DFT results

Nd8PoO3(AsO4)7F (space group P1, triclinic) | r2SCAN | volume 13.6 Å³/atom
ZnBe4O5 (space group Cmc21, orthorhombic) | r2SCAN | net magnetic moment 0.00 μB/atom
Hf2Tl2C (space group P63/mmc) | r2SCAN | volume 19.9 Å³/atom
MoTe2O7 (space group P21/c) | r²SCAN+rVV10 | bulk modulus 39 GPa
RbGd2H2S2 (space group R-3m, rhombohedral) | r2SCAN | shear modulus 33 GPa | Young's modulus 81 GPa
cubic perovskite SrNbO3 (space group Pm-3m, cubic), temperature: 1600 | PET-MAD corrected by r²SCAN, by classical dynamics | mean linear thermal expansion from 300 K to 1600 K in dynamics under a potential corrected by DFT 9.6 10⁻⁶/K
Cs8Na2In2OS7 (space group P1, triclinic) | HSE06 | theoretical least direct gap 3.57 eV | theoretical band gap with spin-orbit coupling 3.56 eV
CoZr7Br6 (space group R-3) | r2SCAN | volume 25.4 Å³/atom
LaAgPoO (space group P4/nmm, tetragonal) | r2SCAN | bulk modulus 63 GPa
Ta8InTe (space group P42/m, tetragonal) | r²SCAN+rVV10 | net magnetic moment 0.00 μB/atom
CsPtGa2 (space group R-3m, rhombohedral) | r²SCAN+rVV10 | density 7.18 g/cm³ | energy above competing phases -7 meV/atom | cohesive energy 3.71 eV/atom | states at Fermi level 0.29 per eV per atom
Cd2AuAlS4 (space group I-42m, tetragonal), (001) face | r2SCAN | surface energy 0.47 J/m2
GdBi16CrGe14Te48 (space group P31m, trigonal) | r²SCAN+rVV10 (remark: the magnetic order is undecided) | net magnetic moment 0.12 μB/atom
9R-SiC | HSE06 | theoretical least direct gap 4.44 eV; vs experimental value: SiC (cubic, F-43m): smallest direct gap = 6.0 eV (300 K)
LiAl2SbTe2 (space group I-4m2, tetragonal) | r²SCAN for the defects, against the other code's G0W0 band edges | p-type doping limit above G0W0's valence-band top 1.05 eV | n-type doping limit below G0W0's conduction-band bottom 0.05 eV
CsGdO2 (space group P63/mmc, hexagonal), (0001) face | r²SCAN+rVV10 | surface energy 0.49 J/m2